crystal & system & functional & remark & frozen-atom removal energy (to take neutral SiF far away with every atom frozen) [eV] \\
\hline
(2×1)-reconstructed Si(100) surface with one H per dimer atom, of which 5.1 per nm² are then replaced with F & recoil ejection of SiF from the surface, SiF recoiling as a unit along the outward normal, bound to the surface by 3 Si–Si bonds, its Si initially 1.52 Å below the uppermost atom, 1.18 nm² supercell at 0 K & DFT (r2SCAN) & this method missed its lab check on differences between elements' cohesive energies & 6.33 \\